GaAl5 intermetallic (space group Cmmm) | DFT (r2SCAN) | volume: 16.0 Å³ per atom
C15H20N2O2 (space group C2) | r2SCAN+rVV10 | volume: 8.6 Å³ per atom
BaRhIrGa2 intermetallic (space group I-4m2) | DFT (r2SCAN) | volume: 20.7 Å³ per atom
PuOsGeH2 (space group Cmcm) | DFT (r2SCAN) | volume: 12.4 Å³ per atom
silver bismuth sulfide (Ag3Bi4S8) (space group C2/m) | DFT (r2SCAN) | volume: 23.3 Å³ per atom
EuNH (space group Pnma) | DFT (r2SCAN) | volume: 12.8 Å³ per atom
SrCo(AsO4)(OH) (space group P2_12_12_1) | r2SCAN+U | volume: 11.8 Å³ per atom
Zr4NiZn (space group I422) | DFT (r2SCAN) | volume: 19.1 Å³ per atom
Sn4Bi3 (space group R-3m) | r2SCAN+rVV10 | volume: 30.7 Å³ per atom
mercury vanadium chloride (HgV2Cl4) (space group C2/m) | r2SCAN+U+rVV10 | volume: 28.1 Å³ per atom
ZrMnGe (space group P4/nmm) | DFT (r2SCAN) | volume: 17.4 Å³ per atom
La3Co4Ga4 intermetallic (space group I-43m) | DFT (r2SCAN) | volume: 19.1 Å³ per atom